Computed values

the reaction Al(Me-amd)(C2H5)* → Al(Me-amd)* + C2H5* on Al-terminated RuAl(100), Me-amd: N,N'-dimethylacetamidinate by rev-vdW-DF2 => stretched Al-C bond length in the TS geometry (bond breaking) 3.62 Å, abs(ν$_{imag}$) at the TS, rigid slab 187 cm⁻¹, total net Bader charge of the adsorbed species in the TS geometry -1.18 e, ZPE(TS) − ZPE(reactant state) -0.05 eV
reaction Al(C2H5)(Cp)* → Al(C2H5)* + (Cp)* on Al/Co-terminated CoAl(110) by rev-vdW-DF2 => stretched Al-C bond length in the TS geometry (bond breaking) 2.68 Å, abs(ν$_{imag}$) at the TS, rigid slab 145 cm⁻¹, total net Bader charge of the adsorbed species in the TS geometry 0.12 e, ZPE(TS) − ZPE(reactant state) -0.01 eV
reaction AlH(EtCp)* → AlH* + (EtCp)* on Al/Ni-terminated NiAl(110) by rev-vdW-DF2 => stretched Al-C bond length in the TS geometry (bond breaking) 2.40 Å, abs(ν$_{imag}$) at the TS, rigid slab 131 cm⁻¹, total net Bader charge of the adsorbed species in the TS geometry 0.21 e, ZPE(TS) − ZPE(reactant state) -0.09 eV
reaction Al(C2H5)(Cp)* → Al(C2H5)* + (Cp)* on Al-terminated Al3Ta(110) by rev-vdW-DF2 (remark: the saddle has no imaginary mode on a rigid slab) => stretched Al-C bond length in the TS geometry (bond breaking) 3.01 Å, total net Bader charge of the adsorbed species in the TS geometry -0.61 e, ZPE(TS) − ZPE(reactant state) 0.00 eV
reaction Al(CH3CH(CH2)CH3)(N(CH3)2)* → Al(N(CH3)2)* + CH3CH(CH2)CH3* on Al-terminated Al3Ti(110) by rev-vdW-DF2 => stretched Al-C bond length in the TS geometry (bond breaking) 2.51 Å, abs(ν$_{imag}$) at the TS, rigid slab 110 cm⁻¹, total net Bader charge of the adsorbed species in the TS geometry -0.97 e, ZPE(TS) − ZPE(reactant state) -0.03 eV
reaction Al(EtCp)Cl2* → AlCl2* + (EtCp)* on Al/Ir-terminated IrAl(110) by rev-vdW-DF2 => stretched Al-C bond length in the TS geometry (bond breaking) 3.06 Å, abs(ν$_{imag}$) at the TS, rigid slab 120 cm⁻¹, total net Bader charge of the adsorbed species in the TS geometry 0.04 e, ZPE(TS) − ZPE(reactant state) -0.04 eV
surface step Al(C$_{2}$H$_{5}$)$_{3}$I* + ScI$_{2}$* → Al(C$_{2}$H$_{5}$)$_{2}$I* + Sc(C$_{2}$H$_{5}$)I$_{2}$* on the Al/Sc-terminated (111) face of Al$_{3}$Sc by rev-vdW-DF2 (remark: the saddle is only one stage's, and another may be higher; DFT didn't follow the whole path) => stretched Al-C bond length in the TS geometry (bond breaking) 3.53 Å, C-Sc bond length in the transition state (forming bond) 2.23 Å, abs(ν$_{imag}$) at the TS, rigid slab 37 cm⁻¹, total net Bader charge of the adsorbed species in the TS geometry -0.47 e, ZPE(TS) − ZPE(reactant state) -0.04 eV
reaction Al(CH3CH(CH2)CH3)* + H* → Al* + CH3CH(CH3)CH3* on Al-terminated θ-CuAl2(001) by rev-vdW-DF2 => stretched Al-C bond length in the TS geometry (bond breaking) 2.27 Å, C-H bond length in the transition state (forming bond) 1.50 Å, abs(ν$_{imag}$) at the TS, rigid slab 1211 cm⁻¹, total net Bader charge of the adsorbed species in the TS geometry -0.28 e, ZPE(TS) − ZPE(reactant state) -0.01 eV
cleavage of Al(C$_{2}$H$_{5}$)$_{2}$Cl* into Al(C$_{2}$H$_{5}$)Cl* and C$_{2}$H$_{5}$* on γ-TiAl(110) terminated by Al by rev-vdW-DF2 => stretched Al-C bond length in the TS geometry (bond breaking) 2.55 Å, abs(ν$_{imag}$) at the TS, rigid slab 41 cm⁻¹, total net Bader charge of the adsorbed species in the TS geometry -1.25 e, ZPE(TS) − ZPE(reactant state) -0.01 eV
Al(CH$_{3}$)Br* → AlBr* + CH$_{3}$* on Mo(321) by rev-vdW-DF2 (remark: further bonds break past the saddle) => stretched Al-C bond length in the TS geometry (bond breaking) 2.70 Å, abs(ν$_{imag}$) at the TS, rigid slab 86 cm⁻¹, total net Bader charge of the adsorbed species in the TS geometry -0.14 e, ZPE(TS) − ZPE(reactant state) -0.01 eV
reaction Al(C2H5)(Cp)* → Al(C2H5)* + (Cp)* on Al/Rh-terminated RhAl(110) by rev-vdW-DF2 => stretched Al-C bond length in the TS geometry (bond breaking) 2.76 Å, abs(ν$_{imag}$) at the TS, rigid slab 129 cm⁻¹, total net Bader charge of the adsorbed species in the TS geometry 0.54 e, ZPE(TS) − ZPE(reactant state) -0.01 eV
Al(CH$_{3}$)_ads + H_ads → Al_ads + CH$_{4}$_ads on the (10-11) surface of ruthenium by rev-vdW-DF2 (remark: a lower path, on which other bonds change too, may exist) => stretched Al-C bond length in the TS geometry (bond breaking) 2.16 Å, C-H bond length in the transition state (forming bond) 1.48 Å, abs(ν$_{imag}$) at the TS, rigid slab 1364 cm⁻¹, total net Bader charge of the adsorbed species in the TS geometry 1.24 e, ZPE(TS) − ZPE(reactant state) -0.04 eV